First-principles data

| Crystal | Symmetry | System | Method | Result |
|---|---|---|---|---|
| trigonal Sn2GeSi | No. 156 | -0.75% biaxial strain parallel to (0001) | DFT-PBE | lowest optical phonon frequency at Γ (imaginary shown as negative) 39.14 cm^-1 |
| tetragonal tantalum tungsten carbide (TaWC2) | No. 123 | +0.75% biaxial strain parallel to (001) | PET-OMAD-S (machine-learned potential) | lowest optical phonon frequency at Γ (imaginary shown as negative) -75.99 cm^-1 |
| tetragonal Zn2SeS | No. 115 | (001) in-plane biaxial strain of +2%, no out-of-plane cell relaxation | DFT-PBEsol | lowest optical phonon frequency at Γ (imaginary shown as negative) 82.05 cm^-1 |
| LiNbO3-type MgTiO3 | R3c | - | rigid-ion Morse (force field) | lowest optical phonon frequency at Γ (imaginary shown as negative) 210.9 cm^-1 |
| trigonal mercury zinc sulfide (HgZn5S6) | No. 156 | - | PET-OMat-S (machine-learned potential) | lowest optical phonon frequency at Γ (imaginary shown as negative) 28.21 cm^-1 |
| orthorhombic SnSiO4 | No. 65 | - | DFT (LDA) | lowest optical phonon frequency at Γ (imaginary shown as negative) 134.5 cm^-1; ⟨ε_∞⟩ 3.977 |
| InAlAsSb | Pmm2 | +1.5% biaxial strain in the (100) plane, other dimensions held | DFT-PBE | lowest optical phonon frequency at Γ (imaginary shown as negative) 59.72 cm^-1 |
| 2H-copper indium oxide | No. 194 | +1.6% biaxial strain parallel to (11-20) | DFT-PBE | lowest optical phonon frequency at Γ (imaginary shown as negative) 40.43 cm^-1 |